Crystal, Case, Method, Remark, ε(-2/-3) − E_VBM at ΔV/V = -1.5% (hydrostatic) [eV], ε(-2/-3) − E_VBM at ΔV/V = +1.5% (hydrostatic) [eV], "Defect level E(-2/-3) − E_v, (001) biaxial strain of -2% [eV]", "Defect level E(-2/-3) − E_v, (001) biaxial strain of +2% [eV]", "Thermodynamic transition level ε(-2/-3) relative to the valence band maximum, uniaxial stress along [100] giving -1% strain [eV]", "Thermodynamic transition level ε(-2/-3) relative to the valence band maximum, uniaxial stress along [100] giving +1% strain [eV]"
m-zirconia, "complex of Ca incorporated on the Zr sublattice and Ti incorporated on the Zr sublattice (CaZr–TiZr), in its lowest form at each charge", hybrid DFT (HSE06), the pair may not be bound; the supercell may bias an open shell's anisotropy; not checked against measurements, 4.422, 4.307, 4.652, 4.137, 4.413, 4.301